With transition-state theory on optB88-vdW//r2SCAN+rVV10, we obtain for the reaction [I]* + HfCl4 → Cl* + [I]HfCl3* at a full inhibitor layer of iodoethane (bound by EtI → C2H4* + I* + ½ H2; 2.7 per nm²), less one molecule per cell, on bare W(110) slab (1.48 nm² periodic slab, gas held at 10 Pa) (remark: not checked against measurements; the reference layer relaxed to a lower form; with estimated vibrations) a Arrhenius activation energy of the reaction from the adsorbed state (250 °C) of 0.29 eV, a log10 of the rate constant of the reaction from the adsorbed state in s⁻¹ (250 °C) of 10.4, a log10 of the reverse rate constant in s⁻¹ (250 °C) of 7.3 and a log10 of the forward rate per site in s⁻¹, ignoring the reverse reaction (250 °C) of 4.1.
Calculations on NbIr (Pmma) (r2SCAN structure, axes b < c < a) with PBEsol + Boltzmann transport with a constant mean free path (remark: not checked against measurements) yield a transverse orbital magnetoresistance Δρ/ρ (averaged over three axes, with field times mean free path at 100 T nm) of 2.4 %, a transverse orbital magnetoresistance Δρ/ρ (averaged over three axes, with field times mean free path at 1000 T nm) of 44 %, a longitudinal orbital magnetoresistance Δρ/ρ (averaged over three axes, with field times mean free path at 100 T nm) of 0.66 % and a longitudinal orbital magnetoresistance Δρ/ρ (averaged over three axes, with field times mean free path at 1000 T nm) of 10 %.
Calculations on a manganese-for-gallium substitution (MnGa) in monoclinic Ga₂O₃ (Ga site surrounded by 6 O atoms averaging 2.00 Å away, m_tot(q = +1) = 3 μB, m_tot(q = 0) = 4 μB) with HSE06 (remark: from an extrapolated curve; such barriers missed their lab check, and real ones can be far lower) yield a classical capture barrier from the configuration-coordinate curves (electron capture at charge +1) of 0.12 eV.
With r²SCAN, we obtain for an O atom (bonded to 3 In and 1 Zn; 2.76 Å from the defect) at an O vacancy (charge 0; the missing O was bonded to 1 In and 3 Zn; nearest metals In at 1.7 Å, Zn at 2.0 Å, Zn at 2.3 Å, Zn at 2.5 Å and Zn at 3.4 Å) in amorphous In-Ga-Zn oxide (In:Ga:Zn = 3:1:2) (remark: such values missed their lab check; a learned potential made the glass; it may ionize in a larger cell) a quadrupole coupling C_Q of ¹⁷O of -3.23 MHz and a field-gradient asymmetry η of 0.86.
With r2SCAN-D4/SMD//B3LYP-D4 with no outer waters, we obtain for the aqueous conversion of [Fe(C6H4O2)(H2O)4]⁺ (octahedral, sextet, ligand bound by 2 phenolic O) to [Fe(C6H4O2)(H2O)3]⁺ (trigonal bipyramidal, sextet, ligand bound by 2 phenolic O) (balanced by liquid water; ligand, in any protonation state: catecholate) (remark: not checked against measurements; a ligand is largely a radical, so the oxidation state is only formal) a standard Gibbs energy change at 25 °C of 31.7 kJ/mol.
Calculations on the second intermediate that forms as water, with the help of H₃PO₄, splits the Si–N bond of the silicon nitride model cluster Si(NHSiH₃)₂(NH₂)-NH₂ in aqueous solution (3 further explicit waters, etchant at 1 mol/L, associative path; at this point: adduct) with B3LYP-D4/C-PCM yield a Si-N distance (bond to the leaving group) of 1.969 Å, a Si-O distance (new bond) of 1.684 Å and an angle between the new bond and the bond to the leaving group of 88 degrees.
Calculations on Pt(CH3)Cp adsorbed on Si-terminated PtSi(011) (axes b < a < c) with rev-vdW-DF2 (remark: this method missed its lab check; the surface itself rearranges) yield a formation energy (against Pt(s), CH4(g) and H2(g)) of 5.52 eV.
With r2SCAN + Landauer transport, we obtain for O_i at the asymmetric Σ27 GB of fcc Cu, (1 4̄ 1)/(1̄1 4̄ 5), θ = 35.4° (site ranked 3 of 91 by stability with a machine-learned interatomic potential (1 = most stable), 1.23 solute atoms/nm²) (remark: this method missed its lab check on pure metals' clean boundaries) a specific resistance added to the clean boundary's of 0.154 fΩ m², a specific resistance of 0.321 fΩ m², a mean electron reflection probability of 26.6 % and a Landauer conductance per area of 0.8297 ×10¹⁵ S/m².
Calculations on the gas-phase reaction SrEt2 → SrHEt + C2H4 with CCSD(T)//PBE0-D3(BJ) (remark: not checked against measurements; the saddle lies below the separated products) yield an activation enthalpy at 298 K (one step) of 78.6 kJ/mol.
With detailed balance with unit sticking on r2SCAN+rVV10//rev-vdW-DF2, we obtain for TiI₃ adsorbed on Al-terminated γ-TiAl(110) (remark: the same calculation in rev-vdW-DF2 missed its lab check on binding energies; the slab's lower magnetic state isn't used) a log10 of the desorption rate constant in s⁻¹ (200 °C) of -13.2, a log10 of the desorption rate constant in s⁻¹ (300 °C) of -7.8 and a log10 of the desorption rate constant in s⁻¹ (400 °C) of -4.0.
With ωB97X-D3(BJ), we obtain for gaseous GeH2(iPr)⁻ (singlet, anion of: dihydrido(isopropyl)germanium) a Hirshfeld charge on the Ge atom of -0.31 e, a Hirshfeld charge on each lone H on the central Ge of -0.16 e and a Hirshfeld charge on the isopropyl ligand of -0.37 e.
With r²SCAN, we obtain for silver solute at the Σ5 (310)[001] coincidence-site-lattice symmetric tilt boundary in bcc molybdenum (solute replacing Mo at 2.1 Å from the GB plane, coverage of 1 atom per 0.78 nm²) (remark: this method missed its lab check) a segregation energy from a substitutional site in bulk Mo (negative if bound) of -0.50 eV.
With r2SCAN ΔSCF on r2SCAN+rVV10 geometries, we obtain for an O atom (in O2; bonded to O, and to C of the surface) of reacted O2 (turned into CH3O2 (with CH3 from the slab, on Si)) on (101) surface of α-cristobalite SiO₂ with Si-CH₃ groups at a coverage of 4.9 nm⁻² (areal coverage of 0.61 per square nanometer) (remark: its lab check passed, but had no case like this; other products may be lower; less sure, as electrons probably drifted into a level that the hole pulls down) a core-level O 1s binding energy (from the vacuum level of the adsorbate-free surface, calibrated to one measured line) of 538.85 eV, a core-level O 1s binding-energy shift (relative to the substrate's own line) of 2.03 eV and a final-state (screening) part of the O 1s shift (relative to the substrate's own line) of -0.12 eV.
With ωB97M-V//ωB97X-D3(BJ), we obtain for the gas-phase dissociation GeMeBr2⁺ → GeMeBr⁺ + Br (remark: not checked against measurements) a dissociation energy at 0 K of 3.12 eV.
Calculations on the sodium interstitial (Naᵢ) in cubic SrTiO₃ with HSE06 + a hydrogenic model with r2SCAN's band mass (remark: a lower state may be missing; the host's gap is unsure; this method missed its lab check) yield a transition level above valence band (+1/0) of 3.33 eV and a transition level below conduction band (+1/0) of 0.00 eV.
With harmonic transition-state theory on rev-vdW-DF2, we obtain for the NiSi(010) surface step CH₃CCHC(ad) → CH₂CCHC(ad) + H(ad) (Ni/Si-terminated, cell edges b < a < c) (remark: this method missed its lab check on barriers) a log10 of the forward rate constant in s⁻¹ (200 °C) of 3.5, a log10 of the forward rate constant in s⁻¹ (300 °C) of 5.1, a log10 of the forward rate constant in s⁻¹ (400 °C) of 6.3 and a log10 of the backward rate constant in s⁻¹ (300 °C, per site at unit coverages) of 6.6.
With PBE0-D3(BJ), we obtain for gaseous SbMe2(iBu) a shortest Sb-C distance (centre to ligand) of 2.157 Å, a longest Sb-C distance (centre to ligand) of 2.169 Å, an intrinsic atomic orbital charge on the central Sb of 0.71 e and a Bader charge on the central Sb of 1.06 e.
With r2SCAN+rVV10, we obtain for Al-doped tetragonal (P42/nmc) HfO₂ with Al on 6.25% of cation sites and compensating vacancies on 1.56% of O sites (in-plane lattice fixed to the polar phase's (001) plane at +3% biaxial strain, most stable orientation of this phase, one Hf₃₀Al₂O₆₃ special quasirandom structure) (remark: this method missed its lab check; the tetragonal cell is distorted, and is tetragonal only on average) a mean static permittivity (at fixed strain) of 24.3, a static permittivity normal to the film (at fixed strain, with its fourfold axis in the film's plane) of 26.8, a lowest principal static permittivity (at fixed strain) of 17.4, a middle principal static permittivity (at fixed strain) of 24.0 and a highest principal static permittivity (at fixed strain) of 31.5.
With ωB97M-V//ωB97X-D3(BJ), we obtain for the gas-phase protolysis SiH3N(CH3)2 + HCOOH → SiH3OCHO + HN(CH3)2 a reaction enthalpy at 298 K of -32.9 kJ/mol, a Gibbs energy of reaction at 100 °C and 1 bar of -31.7 kJ/mol, a Gibbs energy of reaction at 200 °C and 1 bar of -31.5 kJ/mol, a Gibbs energy of reaction at 300 °C and 1 bar of -31.3 kJ/mol and a Gibbs energy of reaction at 400 °C and 1 bar of -31.2 kJ/mol.
With r²SCAN, we obtain for a recoiling N atom in Si₃N₄ (β-Si₃N₄ structure, PKA off the threefold axes with 3 Si neighbors, 182-atom supercell, 0 K, recoil direction [-0.17 0.03 0.14 1], 56° from the direction to a bonded neighbor, impact parameter 1.4 Å with the Si atom 1.0 Å ahead, single trajectory, PKA energy 20.6 eV) (remark: not checked against measurements) a potential energy over the perfect crystal's (at the trajectory's highest frame) of 16.46 eV.
With B3LYP-D4/C-PCM, we obtain for the first transition state in the aqueous cleavage of the Si-O bond of Si(OH)2F-OSiH3 (a cluster model of SiO2) by acid hydrolysis with H3O⁺ (1 further explicit water, etchant at 1 mol/L, associative path; at this point: Si-O forms and H transfer) a Si-O distance (bond to the leaving group) of 1.754 Å, a magnitude of the imaginary frequency of 384 cm-1, a Si-O distance (forming bond) of 2.050 Å and an angle between the forming bond and the bond to the leaving group of 176 degrees.
Calculations on a free pair of neutral yttrium and platinum atoms (lowest electronic state found, unrestricted calculation) with scalar-relativistic MP2 (remark: unlike r2SCAN's) yield a net number of unpaired spins (0.4 Å apart) of 1 and a net number of unpaired spins (0.8 Å apart) of 1.
Calculations on an O atom (neighbours Ga at 1.86 Å (which has 4 O), Zn at 2.01 Å (4 O), Zn at 2.01 Å (4 O), Zn at 2.18 Å (4 O); 2.73 Å from the defect) at an O vacancy (charge +2; the missing O was bonded to 4 Zn; nearest metals Zn at 2.1 Å, Zn at 2.4 Å, Zn at 2.5 Å, Zn at 2.9 Å and Ga at 3.0 Å) in amorphous Ga-Zn oxide (Ga:Zn = 1:2) with r²SCAN (remark: such values missed their lab check; a learned potential made the glass; includes a lasting rearrangement of the glass; the sign means little, as η is near 1) yield a quadrupole coupling C_Q of ¹⁷O of 2.69 MHz and a field-gradient asymmetry η of 0.93.
Calculations on the reaction C6H11O* + H2 → C6H12O + H* at a full inhibitor layer of 3-hexyne (bound by hexyne + H* → C6H11*; 2.7 per nm²) on amorphous TiO₂ surface with an OH density of 4.1 nm⁻² (1.46 nm² periodic slab, gas held at 10 Pa) with transition-state theory on r2SCAN+rVV10 (remark: this method missed its lab check on layers' densities and losses; one patch of a glass that a learned potential made) yield a log10 of the rate constant of desorption of the gaseous product in s⁻¹ (250 °C) of 10.5 and a log10 of the reaction probability per collision (250 °C) of -18.3.
Calculations on the reaction In(CO)* + CO(g) → In(CO)2* at a top In atom (originally bonded to 6 F) on (011̄2) surface of InF₃ (surface area of 1.17 nm² per cell) with RPBE//r2SCAN+rVV10 (remark: not checked against measurements; a state may be metastable) yield a reaction energy of the ligand's uptake of 1.92 eV.
With LDA, we obtain for titanium-doped ZrO₂ in the polar Pca2_1 phase, Ti on 6.25% of cation sites (in-plane lattice fixed to the polar phase's (001) plane at +3% biaxial strain, most stable orientation of this phase, one Zr₃₀Ti₂O₆₄ special quasirandom structure) (remark: not checked against measurements) a calculated band gap (counting any defect levels) of 3.09 eV.
With r2SCAN+rVV10 with HSE06 band edges, we obtain for the arsenic interstitial (Asᵢ) in 3R-MoS₂ (under the most favourable growth conditions for the dopant, Δμ_As = 0 eV relative to the elemental phase) (remark: a lower state may be missing; the defect may not keep this charge in a larger cell; not checked against measurements) a formation energy with Fermi level at valence band top (charge -2) of 6.79 eV.
Calculations on an yttrium-for-hafnium substitution (YHf) in HfZrO₄ (Pc) (net spin moment: 1 μB for charge 0, 0 μB for charge -1) with HSE06 (remark: the same atoms are lower as another defect; such barriers missed their lab check, and real ones can be far lower) yield a classical capture barrier from the configuration-coordinate curves (electron capture at charge 0) of 1.80 eV.
With ωB97M-V//ωB97X-D3(BJ), we obtain for e + AlH₃(PH₃) → PH₃ + AlH₃+ + 2e (dissociative ionization, gas phase) (remark: not checked against measurements) a thermochemical threshold energy at 0 K of 10.90 eV.
With r²SCAN, we obtain for wurtzite Al0.75Sc0.25N with Gd on 12.5% of the cation sites (stress-free, one quasi-random Al30Sc12Gd6N48 cell, uniform polarization reversal through the layered hexagonal structure) (remark: not checked against measurements) a switching barrier of 145.2 meV per formula unit and an energy of the reversed state relative to the start, with the dopants left in place of 9.8 meV per formula unit.
With r2SCAN+rVV10//rev-vdW-DF2, we obtain for loss of one H from AlH₃(N(CH₃)₃)* to form AlH₂(N(CH₃)₃)* and H* on cobalt (0001) (remark: this method puts whole depositions too far uphill) a reaction energy (each species adsorbed separately) of -0.16 eV.
With r²SCAN, we obtain for the complex formed by a gallium-for-silicon substitution and a native carbon interstitial (Ga_Si–Cᵢ) in 4H-SiC (4H polytype, charge -1, Cs symmetry, local vibrational mode: the highest of 2, mainly a stretch of C-C) an isotope shift of the harmonic wavenumber (¹³C in place of ¹²C at the defect's C) of -30.0 cm-1 and an isotope shift of the harmonic wavenumber (¹³C in place of ¹²C at a C 1.34 Å from the defect's C) of -29.9 cm-1.